Within r²SCAN+rVV10, the (110) surface of CsGa5Te8 in I-4m2 is found to have a specific surface energy of 0.49 J m-2. Within r²SCAN+rVV10, the (001) surface of Na4CaBi2 in P2_1/m, No. 11 is found to have a specific surface energy of 0.30 J m-2. Within DFT-r2SCAN, the (20-21) surface of YBi in P-6m2, No. 187 is found to have a specific surface energy of 0.76 J m-2. Within r²SCAN+rVV10, the (11-23) surface of ordered Ga0.2Al0.8As in R3m, No. 160 is found to have a specific surface energy of 1.06 J m-2. The (211) surface of OsIr2Al2Ge5 in I4/mmm, No. 139 was studied in DFT-r2SCAN, where its specific surface energy equals 1.31 J m-2. The (102) surface of CsNbO2F2 in Pc, No. 7 was studied in DFT-PBEsol, where its specific surface energy equals 0.48 J m-2. The (01-15) surface of Ta2B2C in R-3m, No. 166 was studied in DFT-r2SCAN, where its specific surface energy equals 1.76 J m-2. The (110) surface of TaBeB in I-4m2 was studied in DFT-r2SCAN, where its specific surface energy equals 3.71 J m-2. The (0001) surface of W2Mo2C3 in P63/mmc was studied in DFT-PBEsol, where its specific surface energy equals 2.73 J m-2. The (310) surface of AlVS4 in I222 was studied in r²SCAN+rVV10, where its specific surface energy equals 0.15 J m-2. The (111) surface of Nb5SiSb2 in Pnma, No. 62 was studied in r²SCAN+rVV10, where its specific surface energy equals 1.57 J m-2. Within DFT-r2SCAN, the (011) surface of LiNiSi in Pnma, No. 62 (spin-unpolarized) is found to have a specific surface energy of 1.08 J m-2. Within DFT-PBEsol, the (111) surface of Pd2Al in Fm-3m, No. 225 is found to have a specific surface energy of 1.46 J m-2. The (001) surface of Cu11Zn3GeS15 in Cm, No. 8 was studied in DFT-r2SCAN, where its specific surface energy equals 0.52 J m-2. The (10-10) surface of hexagonal BaZrSe3 in P63/mmc was studied in r²SCAN+rVV10, where its specific surface energy equals 0.34 J m-2. The (101) surface of CdZn2Ge3As2P4 in I-42d was studied in DFT-r2SCAN (remark: may be polar), where its specific surface energy equals 0.84 J m-2. Within DFT-r2SCAN, the (11-22) surface of KGa5SnP6 in P3m1 (remark: may be polar) is found to have a specific surface energy of 0.82 J m-2. The (02-21) surface of K3Zn7InSn6Sb10 in R3c, No. 161 was studied in DFT-r2SCAN, where its specific surface energy equals 0.38 J m-2. The (310) surface of HgIn2Se4 in Fd-3m, No. 227 was studied in r²SCAN+rVV10, where its specific surface energy equals 0.51 J m-2. Within DFT-r2SCAN, the (110) surface of Mg2MoO4 in Fd-3m, No. 227 is found to have a specific surface energy of 1.31 J m-2. Within DFT-r2SCAN, the (110) surface of ZnBeTe2 in I-42d is found to have a specific surface energy of 0.37 J m-2. Within r²SCAN+rVV10, the (100) surface of Bi2O3 in P-42_1c, No. 114 is found to have a specific surface energy of 0.60 J m-2. Within DFT-r2SCAN, the (100) surface of NaBaAgSiTe4 in I-4 is found to have a specific surface energy of 0.25 J m-2. Within r²SCAN+rVV10, the (11-21) surface of Be2HgP2 in P-3m1, No. 164 (remark: perhaps lowered by a distortion) is found to have a specific surface energy of 0.49 J m-2. The (101) surface of AgInSnSe4 in I-4, No. 82 was studied in r²SCAN+rVV10 (remark: may be polar), where its specific surface energy equals 0.57 J m-2. Within DFT-r2SCAN, the (1-10) surface of Ca2LaTaO6 in P-1 is found to have a specific surface energy of 1.21 J m-2. Within DFT-r2SCAN, the (01-12) surface of corundum-type In2O3 in R-3c is found to have a specific surface energy of 1.32 J m-2. The (012) surface of Mo2B in Fddd was studied in DFT-r2SCAN, where its specific surface energy equals 3.22 J m-2. The (100) surface of BaPd4Sb4 in I4/m was studied in DFT-r2SCAN, where its specific surface energy equals 0.49 J m-2. The (001) surface of HfNb3S8 in P2/m, No. 10 was studied in r²SCAN+rVV10, where its specific surface energy equals 0.19 J m-2. Within DFT-r2SCAN, the (100) surface of Pb2Re2O9 in P-1, No. 2 is found to have a specific surface energy of 0.13 J m-2. The (212) surface of HfZnAl2 in P4/mmm, No. 123 was studied in DFT-r2SCAN, where its specific surface energy equals 1.82 J m-2.